Formula, Case, Functional, Remark, "Ionisation energy (from the bulk band edge, mean of both faces) [eV]"
isolated slab with 12 metal-atom layers built from bulk P42/nmc Hf₀.₅Zr₀.₅O₂ in the (100) orientation, "pristine surface, alternating planes of hafnium and zirconium, indexed using lattice parameters 3.6, 3.6 and 5.2 Å", r²SCAN+rVV10, the same calculation in HSE06 missed its lab check; the k-mesh can miss a band edge, 6.24
a free-standing (-111) film of 3 cation layers cut from monoclinic (P21/c) HfO2, with 4 H2O taken up on each face per 44 Å² cell, one-shot HSE06 on r²SCAN+rVV10 orbitals and geometries, this method missed its lab check; some molecules are loosely bound and turn easily; sensitive to the arrangement of H; the k-mesh can miss a band edge, 6.22